Simulation summary

Compound  Symmetry  System  Functional  Remark  Result
4H-SiC  P63mc  B on Si's site next to interstitial O, in its lowest form at each charge  hybrid DFT (HSE06)  not checked against measurements  ε(0/-1) − E_VBM at ΔV/V = -1.5% (hydrostatic) 0.935 eV; ε(0/-1) − E_VBM at ΔV/V = +1.5% (hydrostatic) 1.044 eV; defect level E(0/-1) − Ev, (001) biaxial strain of -2% 0.950 eV; defect level E(0/-1) − Ev, (001) biaxial strain of +2% 0.848 eV; (0/-1) charge transition level above the VBM at -1% strain under uniaxial stress along [100], most favorable defect orientation 0.935 eV; (0/-1) charge transition level above the VBM at +1% strain under uniaxial stress along [100], most favorable defect orientation 0.953 eV
C  Fd-3m  interstitial C, in its lowest form at each charge  hybrid DFT (HSE06)  the spin is unsure  ε(0/-1) − E_VBM at ΔV/V = -1.5% (hydrostatic) 4.210 eV; ε(0/-1) − E_VBM at ΔV/V = +1.5% (hydrostatic) 4.192 eV; thermodynamic transition level 0/-1 above the valence band edge for -2% biaxial strain on (001), in the most stable defect orientation 3.962 eV; thermodynamic transition level 0/-1 above the valence band edge for +2% biaxial strain on (001), in the most stable defect orientation 3.750 eV; (0/-1) charge transition level above the VBM at -1% strain under uniaxial stress along [110], most favorable defect orientation 4.124 eV; (0/-1) charge transition level above the VBM at +1% strain under uniaxial stress along [110], most favorable defect orientation 4.079 eV